formula & case & functional & remark & quadrupole coupling C_Q of ¹⁷O [MHz] \\
\hline
a-In-Ga-O (cation ratio In:Ga = 1:1) & O atom (bonded to 2 In and 2 Ga; 3.62 Å from the defect) at interstitial H (charge -1; as a hydroxyl; nearest metals Ga at 2.4 Å, Ga at 2.4 Å, Ga at 2.6 Å, In at 2.9 Å and In at 3.1 Å) & HSE06 on r2SCAN geometries & such values missed their lab check; a learned potential made the glass; it may ionize in a larger cell; metals trap two of the electrons, and in HSE06 such forms are almost never as stable as charge +1; includes a lasting rearrangement of the glass & -0.66 \\
a-In-Ga-O (cation ratio In:Ga = 3:1) & O atom (bonded to 3 In and 1 Ga; 3.69 Å from the defect) at interstitial H (charge +1; as a hydroxyl; nearest metals Ga at 2.4 Å, In at 2.5 Å, Ga at 2.5 Å, In at 2.5 Å and In at 2.6 Å) & HSE06 on r2SCAN geometries & such values missed their lab check; a learned potential made the glass; the structure isn't a minimum in HSE06 & 2.99 \\